amorphous SiO2 surface bearing 4.1 OH per square nanometer, etch step (*O)3SiF + PF5(g) → (*O)2SiF2 + *OPF4 (PF5 breaking the Si-O back bond), attack on the 1.61 Å bond of the Si with pre-reaction bonds to F (1.56 Å) and O (1.61, 1.62, 1.63 Å), in a cell of 1.45 nm²
functional: HSE06-D3(BJ)//r2SCAN+rVV10
remark: one patch of a glass that a learned potential made; one site of one small amorphous model; the surface is metastable, as it has a lower form
calculated E_gap (thin slab, incl. surface states, before reaction): 7.30 eV
slab HOMO energy vs. vacuum before the reaction step: -9.00 eV
lowest unoccupied level of the slab relative to the vacuum level before reaction: -1.70 eV
calculated energy gap Eg of the thin slab with its surface states at the transition state: 7.21 eV
calculated band gap of the thin slab with adsorbed products, including surface states: 7.45 eV

wurtzite-type AlN with gadolinium substituted on 16.7% of the cation sites, fully relaxed Al40Gd8N48 supercell, one special quasi-random structure
functional: DFT-r2SCAN
remark: the same calculation in r2SCAN+rVV10 missed its lab check
optical dielectric constant normal to the c-axis: 4.83
high-frequency dielectric constant parallel to the c axis: 4.95

amorphous In-Ga oxide (In:Ga = 3:1), O atom (bonded to 2 In and 1 Ga; 2.79 Å from the defect) at an O vacancy holding two H (charge 0; as two H on metals; the missing O was bonded to 1 In and 2 Ga; nearest metals Ga at 1.8 Å, In at 2.2 Å, Ga at 2.5 Å, Ga at 2.9 Å and Ga at 3.5 Å)
functional: LAK on r2SCAN geometries
remark: such values missed their lab check; a learned potential made the glass
NQCC C_Q for ¹⁷O: 2.51 MHz

α-SnO (P4/nmm), vacancy of O next to a vacancy of Sn, charge 0, atom: O with 3 Sn at 2.09 to 2.13 Å, 2.5 Å from the defect
functional: r2SCAN ΔSCF
remark: such values missed their lab check
O 1s core-level shift (CLS) referenced to the ideal bulk crystal: -0.37 eV
initial-state term of ΔEB(O 1s) (defective minus perfect crystal): -0.54 eV
final-state contribution to the O 1s core-level shift relative to the perfect crystal: 0.17 eV